DFT results

compound, symmetry, theory, result
monoclinic SrGeSe2, "Cm, no. 8", DFT-PBEsol, hole mass (harmonic mean over directions) 0.271 m_e
orthorhombic Pt3Au, "Cmmm, no. 65", TM, volume 15.5 Å³ per atom
tetragonal SrScAs, "P4/nmm, no. 129", MACE-MPA-0 (machine-learned potential), volume 29.5 Å³ per atom
monoclinic Rb2LaYO4, "P2/m, no. 10", HSE06+BSE, refractive index at 589 nm with excitons 2.008